DFT results

MoCp2Cl2 adsorbed on Mo(110) precovered with 14.3 Al per nm², 1.75 nm² cell by RPBE//rev-vdW-DF2 (remark: the same calculation in rev-vdW-DF2 missed its lab check on clean surfaces) -> adsorption energy ΔE_ads (exothermic negative) -0.34 eV
CH3I adsorbed on Si/Ti-terminated C54-TiSi2(131) (axes a < b < c) by optB88-vdW//rev-vdW-DF2 (remark: the same calculation in rev-vdW-DF2 missed its lab check) -> adsorption energy ΔE_ads (exothermic negative) -1.13 eV, formation energy (gas-phase references: CH4, HI, H2) -0.50 eV